{"formula": "tetragonal InGa2AlSb4", "sg": "I-42m", "case": "In_Al[0] center, 32-atom cell", "xc": "HISS+SOC", "calculated widest gap near the Fermi level [eV]": 0.788, "calculated gap between filled and empty levels [eV]": 0.788}
{"formula": "β-Y2Si2O7", "sg": "C2/m", "case": "Nb_Si center, 1 in 6", "xc": "HSE06", "calculated widest gap near the Fermi level [eV]": 4.074, "calculated gap between filled and empty levels [eV]": 2.101, "net spin moment of the cell [μB]": 1}
{"formula": "monoclinic K2AcBiSe4", "sg": "P2/m", "xc": "r2SCAN", "calculated widest gap near the Fermi level [eV]": 2.049, "calculated gap between filled and empty levels [eV]": 2.049}
{"formula": "monoclinic HfSn3S5Se3", "sg": "Cm", "case": "Te_Se center (site 2 of 3), 1 in 6", "xc": "HSE06", "calculated widest gap near the Fermi level [eV]": 0.825, "calculated gap between filled and empty levels [eV]": 0.825}
{"formula": "trigonal RbHgGaF6", "sg": "P312", "case": "V_F[0] center, 27-atom cell", "xc": "r2SCAN", "calculated widest gap near the Fermi level [eV]": 2.040, "calculated gap between filled and empty levels [eV]": 0.718}
{"formula": "rhombohedral K3B6O10Br", "sg": "R3m", "xc": "HSEsol", "calculated widest gap near the Fermi level [eV]": 6.499, "calculated gap between filled and empty levels [eV]": 6.499}
{"formula": "monoclinic Al6AsP5", "sg": "Cm", "case": "Ge_P center (site 2 of 3), 1 in 15", "xc": "PBEsol", "calculated widest gap near the Fermi level [eV]": 1.042, "calculated gap between filled and empty levels [eV]": 0.000}
{"formula": "Na3Ca3InP4", "sg": "P63mc", "xc": "PBEsol", "calculated widest gap near the Fermi level [eV]": 0.901, "calculated gap between filled and empty levels [eV]": 0.901}